At the transition-state theory on r2SCAN+rVV10 level, one Ne atom on free-standing graphene with a ten-atom hole (two fused rings) whose 8 rim atoms each carry one H (remark: not checked against measurements; rough, by a factor of ten or more; no tunnelling) shows a log10 of the rate of crossing the barrier through the sheet in s⁻¹ (per opening, from the gas at 1 bar, 25 °C) of 6.5, a log10 of the prefactor for crossing the barrier through the sheet in s⁻¹ (per opening, from the gas at 1 bar, 25 °C) of 7.1, a log10 of the rate of crossing the barrier through the sheet in s⁻¹ (per opening, from the gas at 1 bar, 400 °C) of 7.0 and a log10 of the prefactor for crossing the barrier through the sheet in s⁻¹ (per opening, from the gas at 1 bar, 400 °C) of 7.3.
According to transition-state theory on HSE06-D3(BJ) on r2SCAN+rVV10 geometries, a single H2O molecule on a free-standing h-BN monolayer with a pore formed by removing one six-membered ring and passivating each of the 6 edge atoms with one H (remark: not checked against measurements; rough, by a factor of ten or more; no tunnelling) has a log10 of the rate of crossing the barrier through the sheet in s⁻¹ (per opening, from the gas at 1 bar, 25 °C) of -11.1 and a log10 of the rate of crossing the barrier through the sheet in s⁻¹ (per opening, from the gas at 1 bar, 400 °C) of -2.0.